Simulation summary

pristine (-111) facet of m-HfO2, surface O atom (bonded to 2 Hf, and to Ga of the adsorbate; level with the adsorbate-free surface's top heavy atom) beside intact adsorbed GaMe3, surface coverage 0.76 nm⁻² | r²SCAN+rVV10 | smallest bonded O–Hf distance: 2.01 Å | longest O-Hf bond distance: 2.07 Å | d(O–Ga_ads): 1.94 Å